Calculated properties

crystal, system, theory, remark, result
"fluorinated α-Al2O3(1-102), with 8.2 terminal F and 8.2 bridging F per nm²", surface Al atom (bonded to 5 O and F; 3.2 Å below the surface's top heavy atom; one of 10 alike), HSE06 ΔSCF on r2SCAN+rVV10 geometries, "its lab check passed, but had no case like this; the surface is metastable, as it has a lower form; its calibration, in a metal, may not carry over", "Al 2p3/2 binding energy (referenced to the vacuum level, calibrated to one measured line) 84.69 eV"
"(OH + H)/Si(100)-(2×1) (one pair per dimer, all OH on one side of the row)", "Al atom (bonded to 3 C, and to O of the surface) of intact adsorbed AlEt3, at a coverage of 0.85/nm²", r2SCAN ΔSCF on r2SCAN+rVV10 geometries, "its lab check passed, but had no case like this; its calibration, in a metal, may not carry over", binding energy Eb of the aluminum 2p3/2 level with respect to the vacuum level of the surface without adsorbates (calibrated to one measured line) 76.51 eV
α-cristobalite SiO2(101) with 4.9 single silanols per nm², "Al atom (bonded to 3 C, and to O of the surface) of intact adsorbed Al(iBu)3, coverage 0.61 per nm²", HSE06 ΔSCF on r2SCAN+rVV10 geometries, "its lab check passed, but had no case like this; its calibration, in a metal, may not carry over", binding energy Eb of the aluminum 2p3/2 level with respect to the vacuum level of the surface without adsorbates (calibrated to one measured line) 77.59 eV
clean RuAl(110), "surface Al atom (bonded to 6 Ru and 4 Al, and to Zr of the adsorbate; level with the adsorbate-free surface's top heavy atom) beside intact adsorbed Zr(NMe2)4, at a coverage of 1.00/nm²", RPBE ΔSCF on r2SCAN+rVV10 geometries, "its lab check passed, but had no case like this; its calibration, in a metal, may not carry over", Al 2p3/2 XPS peak position on a Fermi-referenced binding-energy scale calibrated with one measured line 71.91 eV
bare AlN(10-10), "surface Al atom (bonded to 3 N, and to F of the adsorbate; 0.1 Å above the adsorbate-free surface's top heavy atom; Al-N 1.84 to 1.91 Å, Al-adsorbate F 1.71 Å; one of 2 alike) beside reacted WF6 (split into F4W (on Al and N) and 2 × F (on Al)), coverage 1.08 per nm²", r2SCAN ΔSCF on r2SCAN+rVV10 geometries, "its lab check passed, but had no case like this; its calibration, in a metal, may not carry over; other products may be lower", binding energy Eb of the aluminum 2p3/2 level with respect to the vacuum level of the surface without adsorbates (calibrated to one measured line) 78.51 eV
"bare Si0.5Ge0.5(100), with buckled dimers (p(2×2))", "Al atom (in C2H6Al; bonded to 2 C, and to Ge and Si of the surface) of reacted AlMe3 (split into C2H6Al (on Ge and Si) and CH3 (on Si)), coverage 0.82 per nm²", HSE06 ΔSCF on r2SCAN+rVV10 geometries, "its lab check passed, but had no case like this; one random arrangement of the alloy; its calibration, in a metal, may not carry over; other products may be lower", binding energy Eb of the aluminum 2p3/2 level with respect to the vacuum level of the surface without adsorbates (calibrated to one measured line) 79.04 eV
bare CoSi₂(111) slab whose topmost trilayer is Si–Co–Si, "Al atom (bonded to 2 C and Cl, and to Co of the surface) of intact adsorbed AlMe2Cl, at a coverage of 0.91/nm²", RPBE ΔSCF on r2SCAN+rVV10 geometries, "its lab check passed, but had no case like this; its calibration, in a metal, may not carry over; at best metastable, as a reacted form is lower", Al 2p3/2 XPS peak position on a Fermi-referenced binding-energy scale calibrated with one measured line 72.53 eV
bare Mo(110) slab, "Al atom (in C2H6Al; bonded to 2 C, and to 3 Mo of the surface) of reacted AlMe2Cl (split into C2H6Al (on Mo) and Cl (on Mo)), at a coverage of 0.89/nm²", PBEsol ΔSCF on r2SCAN+rVV10 geometries, "its lab check passed, but had no case like this; its calibration, in a metal, may not carry over; other products may be lower", Al 2p3/2 XPS peak position on a Fermi-referenced binding-energy scale calibrated with one measured line 72.25 eV
bare Al(111) slab, "surface Al atom (bonded to 2 Al, and to 2 O and Cl of the adsorbate; 1.2 Å above the adsorbate-free surface's top heavy atom) beside reacted MoO2Cl2 (split into ClMo (on Al), 2 × O (on Al) and Cl (on Al)), at a coverage of 0.91/nm²", PBEsol ΔSCF on r2SCAN+rVV10 geometries, "its lab check passed, but had no case like this; other products may be lower", Al 2p3/2 XPS peak position on a Fermi-referenced binding-energy scale calibrated with one measured line 73.76 eV; Al 2p3/2 core-level shift with respect to the substrate line 1.11 eV
clean NiAl(110), "Al atom (bonded to 3 N, and to Ni of the surface) of intact adsorbed Al(NMe2)3, at a coverage of 1.08/nm²", PBEsol ΔSCF on r2SCAN+rVV10 geometries, "its lab check passed, but had no case like this; its calibration, in a metal, may not carry over", Al 2p3/2 XPS peak position on a Fermi-referenced binding-energy scale calibrated with one measured line 72.86 eV
"TiN(111), with a full layer of O in the places of the next N, and H on one O in three", "Al atom (bonded to 3 C, and to O of the surface) of intact adsorbed AlMe3, coverage 1.08 per nm²", r2SCAN ΔSCF on r2SCAN+rVV10 geometries, "its lab check passed, but had no case like this; an idealized termination; its calibration, in a metal, may not carry over", Al 2p3/2 XPS peak position on a Fermi-referenced binding-energy scale calibrated with one measured line 72.70 eV